Simulation summary

GGA-PBE gives a substitutional tin impurity at the arsenic site (Sn$_{As}$) (site 2 of 2) in titanium arsenide (TiAs) (P6$_{3}$/mmc) (on 1 of 16 sublattice sites) a density of states within about 0.4 eV of the Fermi level of 0.565 states/eV per atom.

GGA-PBE predicts that W$_{2}$Cr$_{2}$P$_{3}$N (P3m1) has a density of 9.485 g/cm³, a mean distance to the nearest neighbour of 2.306 Å, a lattice constant a of 3.085 Å, a lattice constant c of 12.29 Å, a mean distance from N to its 6 nearest neighbours of 2.147 Å and a mean distance from P to its 6 nearest neighbours of 2.429 Å.

PET-OMat-S (machine-learned potential) predicts that a neutral Ga vacancy in AlGa3AsP3 (R3m) (32-atom cell, from the pure elements) has a defect formation energy of 4.05 eV.

GGA-PBE predicts that NiCu (110) (C2/m) (film thickness 7.2 Å) has a surface energy of 2.01 J/m².